Simulation summary

Formula	Case	Method	Remark	Result
In2O3 in the amorphous state	O atom (bonded to 3 In; 3.26 Å from the defect) at interstitial H (charge -1; as H on metal; nearest metals In at 1.8 Å, In at 2.0 Å, In at 2.9 Å, In at 3.1 Å and In at 3.1 Å)	DFT (r2SCAN)	such values missed their lab check; a learned potential made the glass; usually not the lowest form at this charge; includes a lasting rearrangement of the glass	quadrupole coupling C_Q of ¹⁷O 3.75 MHz; field-gradient asymmetry η 0.78
amorphous Ga-Zn-O with Ga:Zn = 5:1	O atom (bonded to 3 Ga; 2.77 Å from the defect) (the higher in coupling of 2 such) at an O vacancy holding one H (charge +1; as H on metal; the missing O was bonded to 2 Ga and 1 Zn; nearest metals Ga at 2.0 Å, Ga at 2.0 Å, Zn at 2.6 Å, Ga at 3.1 Å and Ga at 3.3 Å)	LAK on r²SCAN geometries	such values missed their lab check; a learned potential made the glass	quadrupole coupling C_Q of ¹⁷O 5.75 MHz
amorphous Ga-Zn-O with Ga:Zn = 2:1	O atom (bonded to 2 Ga and 1 Zn at 1.86 to 2.09 Å), defect-free, quenched sample 3	r²SCAN with semicore states	such values missed their lab check; a learned potential made the glass	quadrupole coupling C_Q of ¹⁷O 4.89 MHz
amorphous In-Ga oxide (In:Ga = 3:1)	O atom (bonded to 3 In and 1 Ga; 3.51 Å from the defect) at interstitial H (charge -1; as a hydroxyl; nearest metals Ga at 2.3 Å, In at 2.6 Å, In at 2.8 Å, Ga at 3.0 Å and In at 3.3 Å)	DFT (r2SCAN)	such values missed their lab check; a learned potential made the glass; the structure isn't a minimum in HSE06; it may ionize in a larger cell; metals trap two of the electrons, and in HSE06 such forms are almost never as stable as charge +1; includes a lasting rearrangement of the glass	quadrupole coupling C_Q of ¹⁷O -3.24 MHz; field-gradient asymmetry η 0.72
amorphous In-Zn-O with In:Zn = 1:3	O atom (bonded to 1 In and 3 Zn; 2.81 Å from the defect) at an O vacancy with one H 3.0 Å away (charge -1; as H on metal; the missing O was bonded to 1 In and 3 Zn; the metals nearest to the vacant site are Zn at 1.4 Å, Zn at 1.5 Å, In at 2.1 Å, Zn at 2.5 Å and Zn at 3.2 Å)	LAK on r²SCAN geometries	such values missed their lab check; a learned potential made the glass; it may ionize in a larger cell; metals trap two of the electrons, and in HSE06 such forms are almost never as stable as charge +1	quadrupole coupling C_Q of ¹⁷O -3.28 MHz
amorphous In-Ga-O with In:Ga = 1:2	O atom (bonded to 3 Ga; 2.89 Å from the defect) at an O vacancy holding one H (charge -1; as H on metal; the missing O was bonded to 2 In and 2 Ga; nearest metals In at 1.8 Å, Ga at 2.0 Å, In at 2.1 Å, Ga at 2.5 Å and Ga at 3.7 Å)	LAK on r²SCAN geometries	such values missed their lab check; a learned potential made the glass; metals trap two of the electrons, and in HSE06 such forms are almost never as stable as charge +1	quadrupole coupling C_Q of ¹⁷O 4.85 MHz
low-density amorphous structure of InGaZnO4 at 5.53 grams per cubic centimetre	O atom (bonded to 1 In, 1 Ga and 2 Zn; 3.60 Å from the defect) at two interstitial H from a split H2 (charge 0; as one H on metal and a hydroxyl; the metals nearest to either H are Zn at 1.6 Å, Ga at 2.4 Å, Zn at 2.5 Å, Ga at 2.6 Å and Zn at 2.7 Å)	DFT (r2SCAN)	such values missed their lab check; a learned potential made the glass	quadrupole coupling C_Q of ¹⁷O 3.70 MHz; field-gradient asymmetry η 0.81
amorphous multicomponent oxide with In, Ga and Zn cations in a mole ratio of 4:1:1	O atom (bonded to 4 In at 2.13 to 2.35 Å), defect-free, quenched sample 5	LAK on r²SCAN geometries	such values missed their lab check; a learned potential made the glass; the sign means little, as η is near 1	quadrupole coupling C_Q of ¹⁷O 2.54 MHz
amorphous multicomponent oxide with In, Ga and Zn cations in a mole ratio of 3:2:1	O atom (bonded to 1 In, 1 Ga and 1 Zn; to 2 In, 1 Ga and 1 Zn without the defect; 3.48 Å from the defect) at interstitial H (charge -1; as a hydroxyl; nearest metals Ga at 2.4 Å, Ga at 2.5 Å, In at 2.6 Å, In at 2.9 Å and Ga at 3.3 Å)	HSE06 on r²SCAN geometries	such values missed their lab check; a learned potential made the glass; metals trap two of the electrons, and in HSE06 such forms are almost never as stable as charge +1	quadrupole coupling C_Q of ¹⁷O 4.15 MHz
amorphous In-Ga-O with In:Ga = 1:5	O atom (bonded to 3 Ga at 1.83 to 1.95 Å), defect-free, quenched sample 5	r²SCAN with semicore states	such values missed their lab check; a learned potential made the glass	quadrupole coupling C_Q of ¹⁷O 4.85 MHz
amorphous In-Ga-Zn oxide (In:Ga:Zn = 3:1:1)	O atom (bonded to 3 In and 1 Ga; 3.71 Å from the defect) at interstitial H (charge +1; as a hydroxyl; nearest metals In at 2.4 Å, Zn at 2.6 Å, In at 2.6 Å, In at 2.9 Å and Ga at 3.0 Å)	HSE06 on r²SCAN geometries	such values missed their lab check; a learned potential made the glass	quadrupole coupling C_Q of ¹⁷O 0.98 MHz
amorphous multicomponent oxide with In, Ga and Zn cations in a mole ratio of 1:1:2	O atom (bonded to 2 In and 2 Zn; 3.44 Å from the defect) at an O vacancy with one H 4.3 Å away (charge -1; as H on metal; the missing O was bonded to 2 In and 2 Zn; the metals nearest to the vacant site are In at 1.7 Å, Zn at 1.9 Å, Zn at 2.0 Å, Zn at 2.6 Å and Zn at 3.3 Å)	HSE06 on r²SCAN geometries	such values missed their lab check; a learned potential made the glass; it may ionize in a larger cell; metals trap two of the electrons, and in HSE06 such forms are almost never as stable as charge +1; includes a lasting rearrangement of the glass	quadrupole coupling C_Q of ¹⁷O 3.09 MHz
amorphous multicomponent oxide with In, Ga and Zn cations in a mole ratio of 1:3:2	O atom (bonded to 3 Ga and 1 Zn; 2.98 Å from the defect) at an O vacancy holding two H (charge 0; as two H on metals; the missing O was bonded to 1 Ga and 3 Zn; nearest metals Zn at 1.7 Å, Zn at 2.0 Å, Ga at 2.3 Å, Zn at 2.9 Å and Ga at 3.2 Å)	HSE06 on r²SCAN geometries	such values missed their lab check; a learned potential made the glass; the sign means little, as η is near 1	quadrupole coupling C_Q of ¹⁷O 2.78 MHz
amorphous multicomponent oxide with In, Ga and Zn cations in a mole ratio of 1:3:6	O atom (bonded to 1 Ga and 2 Zn at 1.83 to 1.96 Å), defect-free, quenched sample 7	LAK on r²SCAN geometries	such values missed their lab check; a learned potential made the glass	quadrupole coupling C_Q of ¹⁷O 4.88 MHz
amorphous multicomponent oxide with In, Ga and Zn cations in a mole ratio of 2:1:3	O atom (bonded to 1 In and 4 Zn at 1.90 to 2.25 Å), defect-free, quenched sample 4	r²SCAN with semicore states	such values missed their lab check; a learned potential made the glass; the sign means little, as η is near 1	quadrupole coupling C_Q of ¹⁷O 1.12 MHz
amorphous In-Zn oxide (In:Zn = 1:2)	O atom (bonded to 2 In and 2 Zn; 3.94 Å from the defect) at interstitial H (charge -1; as a hydroxyl; nearest metals Zn at 2.4 Å, Zn at 2.5 Å, In at 2.9 Å, Zn at 3.0 Å and In at 3.1 Å)	DFT (r2SCAN)	such values missed their lab check; a learned potential made the glass; it may ionize in a larger cell; metals trap two of the electrons, and in HSE06 such forms are almost never as stable as charge +1; includes a lasting rearrangement of the glass	quadrupole coupling C_Q of ¹⁷O 2.54 MHz; field-gradient asymmetry η 0.88
amorphous Ga-Zn-O with Ga:Zn = 1:5	O atom (bonded to 1 Ga and 3 Zn at 1.86 to 2.30 Å), defect-free, quenched sample 7	LAK on r²SCAN geometries	such values missed their lab check; a learned potential made the glass	quadrupole coupling C_Q of ¹⁷O -2.75 MHz
amorphous multicomponent oxide with In, Ga and Zn cations in a mole ratio of 5:1:3	O atom (bonded to 2 In and 1 Zn at 1.98 to 2.05 Å), defect-free, quenched sample 5	r²SCAN with semicore states	such values missed their lab check; a learned potential made the glass	quadrupole coupling C_Q of ¹⁷O 5.38 MHz
amorphous Ga-Zn oxide (Ga:Zn = 1:1)	O atom (bonded to 2 Ga and 1 Zn at 1.84 to 1.94 Å), defect-free, quenched sample 8	LAK on r²SCAN geometries	such values missed their lab check; a learned potential made the glass	quadrupole coupling C_Q of ¹⁷O 5.14 MHz
amorphous multicomponent oxide with In, Ga and Zn cations in a mole ratio of 2:3:1	O atom (bonded to 1 In and 2 Ga; 3.41 Å from the defect) at an O vacancy (charge 0; the missing O was bonded to 1 In, 2 Ga and 1 Zn; nearest metals In at 1.6 Å, Ga at 1.7 Å, Ga at 2.3 Å, Zn at 2.8 Å and Ga at 3.4 Å)	LAK on r²SCAN geometries	such values missed their lab check; a learned potential made the glass	quadrupole coupling C_Q of ¹⁷O 4.47 MHz
amorphous In-Zn-O with In:Zn = 5:1	O atom (of a hydroxyl; neighbours In at 2.22 Å (which has 6 O), In at 2.29 Å (5 O), In at 2.40 Å (6 O); H at 0.972 Å; 0.97 Å from the defect) at interstitial H (charge -1; as a hydroxyl; nearest metals Zn at 2.6 Å, In at 2.6 Å, In at 2.7 Å, In at 2.8 Å and In at 2.8 Å)	LAK on r²SCAN geometries	such values missed their lab check; a learned potential made the glass; it may ionize in a larger cell; metals trap two of the electrons, and in HSE06 such forms are almost never as stable as charge +1; includes a lasting rearrangement of the glass	quadrupole coupling C_Q of ¹⁷O -6.61 MHz; field-gradient asymmetry η 0.15
amorphous In-Ga oxide (In:Ga = 2:1)	O atom (bonded to 3 In; 2.94 Å from the defect) at an O vacancy (charge 0; the missing O was bonded to 2 In and 1 Ga; nearest metals In at 1.6 Å, Ga at 1.7 Å, In at 2.6 Å, In at 3.3 Å and In at 3.6 Å)	LAK on r²SCAN geometries	such values missed their lab check; a learned potential made the glass	quadrupole coupling C_Q of ¹⁷O 5.16 MHz
amorphous multicomponent oxide with In, Ga and Zn cations in a mole ratio of 5:1:6	O atom (bonded to 2 In and 2 Zn; 3.37 Å from the defect) at an O vacancy (charge 0; the missing O was bonded to 1 In and 2 Zn; nearest metals In at 1.3 Å, Zn at 1.7 Å, Zn at 2.7 Å, Zn at 2.8 Å and Zn at 3.2 Å)	HSE06 on r²SCAN geometries	such values missed their lab check; a learned potential made the glass; includes a lasting rearrangement of the glass	quadrupole coupling C_Q of ¹⁷O 1.49 MHz
amorphous In-Zn-O with In:Zn = 1:1	O atom (bonded to 3 In and 1 Zn; 3.06 Å from the defect) at an O vacancy holding one H (charge +1; as H on metal; the missing O was bonded to 2 In and 2 Zn; nearest metals Zn at 1.9 Å, In at 2.1 Å, Zn at 2.6 Å, In at 3.0 Å and In at 3.6 Å)	DFT (r2SCAN)	such values missed their lab check; a learned potential made the glass	quadrupole coupling C_Q of ¹⁷O -1.81 MHz; field-gradient asymmetry η 0.48
amorphous In-Ga-Zn oxide (In:Ga:Zn = 1:4:1)	O atom (bonded to 1 In, 1 Ga and 1 Zn at 1.81 to 2.08 Å), defect-free, quenched sample 4	r²SCAN with semicore states	such values missed their lab check; a learned potential made the glass	quadrupole coupling C_Q of ¹⁷O 5.17 MHz
amorphous In-Ga-O with In:Ga = 1:1	O atom (bonded to 1 In and 2 Ga; 2.72 Å from the defect) at an O vacancy holding one H (charge -1; as H on metal; the missing O was bonded to 1 In and 2 Ga; nearest metals Ga at 1.6 Å, Ga at 1.6 Å, In at 2.3 Å, In at 3.4 Å and Ga at 3.6 Å)	LAK on r²SCAN geometries	such values missed their lab check; a learned potential made the glass; metals trap two of the electrons, and in HSE06 such forms are almost never as stable as charge +1	quadrupole coupling C_Q of ¹⁷O 5.72 MHz
amorphous multicomponent oxide with In, Ga and Zn cations in a mole ratio of 10:1:1	O atom (bonded to 3 In and 1 Zn; 3.13 Å from the defect) at an O vacancy with one H 3.6 Å away (charge -1; as H on metal; the missing O was bonded to 3 In and 1 Zn; the metals nearest to the vacant site are In at 1.7 Å, In at 2.0 Å, In at 2.3 Å, In at 3.5 Å and In at 3.9 Å)	LAK on r²SCAN geometries	such values missed their lab check; a learned potential made the glass; it may ionize in a larger cell; metals trap two of the electrons, and in HSE06 such forms are almost never as stable as charge +1; the sign means little, as η is near 1	quadrupole coupling C_Q of ¹⁷O -2.19 MHz
amorphous In-Zn-O with In:Zn = 2:1	O atom (bonded to 3 In and 1 Zn; 3.81 Å from the defect) at two interstitial H from a split H2 (charge 0; as one H on metal and a hydroxyl; the metals nearest to either H are Zn at 1.6 Å, Zn at 1.7 Å, In at 2.6 Å, Zn at 2.6 Å and In at 2.6 Å)	HSE06 on r²SCAN geometries	such values missed their lab check; a learned potential made the glass	quadrupole coupling C_Q of ¹⁷O -2.82 MHz
amorphous Ga-Zn-O with Ga:Zn = 1:2	O atom (bonded to 1 Ga and 3 Zn; 3.15 Å from the defect) at an O vacancy holding one H (charge -1; as H on metal; the missing O was bonded to 1 Ga and 2 Zn; nearest metals Zn at 1.3 Å, Zn at 2.0 Å, Ga at 2.7 Å, Ga at 3.2 Å and Ga at 3.4 Å)	DFT (r2SCAN)	such values missed their lab check; a learned potential made the glass; metals trap two of the electrons, and in HSE06 such forms are almost never as stable as charge +1	quadrupole coupling C_Q of ¹⁷O -3.85 MHz; field-gradient asymmetry η 0.55
amorphous multicomponent oxide with In, Ga and Zn cations in a mole ratio of 1:1:4	O atom (bonded to 1 In, 1 Ga and 1 Zn; 2.81 Å from the defect) at an O vacancy holding one H (charge -1; as H on metal; the missing O was bonded to 1 Ga and 2 Zn; nearest metals Zn at 1.4 Å, Ga at 1.8 Å, Zn at 2.0 Å, Zn at 3.4 Å and In at 3.6 Å)	DFT (r2SCAN)	such values missed their lab check; a learned potential made the glass; it may ionize in a larger cell; metals trap two of the electrons, and in HSE06 such forms are almost never as stable as charge +1	quadrupole coupling C_Q of ¹⁷O 5.22 MHz; field-gradient asymmetry η 0.54
amorphous In-Zn-O with In:Zn = 1:5	O atom (bonded to 4 Zn; 3.35 Å from the defect) at an O vacancy with one H 2.3 Å away (charge -1; as H on metal; the missing O was bonded to 1 In and 4 Zn; the metals nearest to the vacant site are Zn at 1.5 Å, Zn at 1.7 Å, Zn at 2.0 Å, Zn at 2.4 Å and In at 2.4 Å)	HSE06 on r²SCAN geometries	such values missed their lab check; a learned potential made the glass; it may ionize in a larger cell; metals trap two of the electrons, and in HSE06 such forms are almost never as stable as charge +1	quadrupole coupling C_Q of ¹⁷O -3.13 MHz
amorphous multicomponent oxide with In, Ga and Zn cations in a mole ratio of 2:1:1	O atom (bonded to 3 In; to 4 In without the defect; 1.91 Å from the defect) at interstitial H (charge -1; as a hydroxyl; nearest metals In at 2.4 Å, Ga at 2.5 Å, In at 2.8 Å, In at 2.8 Å and In at 3.2 Å)	DFT (r2SCAN)	such values missed their lab check; a learned potential made the glass; it may ionize in a larger cell; metals trap two of the electrons, and in HSE06 such forms are almost never as stable as charge +1; includes a lasting rearrangement of the glass	quadrupole coupling C_Q of ¹⁷O 2.18 MHz; field-gradient asymmetry η 0.16